formula & method & remark & valence offset (film less substrate) [eV] & conduction offset (film less substrate) [eV] \\
\hline
ZnS (110) (F-43m) grown on NdSe2 (100) (P21/c) & r2SCAN+rVV10 with HSE06 band edges & 4f levels left out & -0.880 & 2.08 \\
Fm-3m K2O(111) on P63/mmc MoSe2(0001) & r2SCAN+rVV10 with HSE06 band edges & - & 0.443 & 2.26 \\
AgAuF4 (112) (I4/mcm) grown on BaCu2O2 (112) (I41/amd) & r2SCAN+rVV10 with HSE06 band edges & - & -1.03 & -1.31 \\
CuBr (110) (F-43m) grown on BaSnO3 (100) (Pm-3m), fit 3 & r2SCAN+rVV10 with HSE06 band edges & - & 1.58 & 1.19 \\